{"formula": "theta-Al2O3", "sg": "C2/m, No. 12", "case": "Mg on the Al site, charge 0, spin 1/2, on the Al site with 6 O at a mean 1.93 Å, about C1 symmetry, nucleus: O with 3 Al at 1.77 to 1.87 Å, 2.64 Å from the atom with the most spin", "xc": "HSE06", "remark": "HSE06, which gave the structure, may spread the hole too far", "net p spin on the atom (in its PAW sphere) [electrons]": 0.046}